DFT results

1. one Ti adatom at the triangular-microfaceted B step of the Ru(0001) surface: r²SCAN+rVV10 (remark: this method missed its lab check on metal adatoms; the slab's magnetism may be an artefact) adsorption energy at the step's foot, from the free atom (negative if bound) -6.206 eV
2. single Ti adatom at a close-packed step of fcc Co(100): RPBE (remark: the same calculation in r2SCAN+rVV10 missed its lab check on metal adatoms) adsorption energy at the step's foot, from the free atom (negative if bound) -5.314 eV
3. single Ru adatom at an A step (with a square microfacet) of Os(0001): RPBE (remark: the same calculation in r2SCAN+rVV10 missed its lab check on metal adatoms) adsorption energy at the step's foot, from the free atom (negative if bound) -6.256 eV
4. Bi adatom at a close-packed Ta(110) step: r²SCAN+rVV10 (remark: this method missed its lab check on metal adatoms; the slab's magnetism may be an artefact) adsorption energy at the step's foot, from the free atom (negative if bound) -4.998 eV